DFT results

Compound; Symmetry; System; Functional; Ionisation energy [eV]
HgS2SeZn2; No. 156; (11-20) slab, t_film = 9.9 Å; SCAN+rVV10; 5.99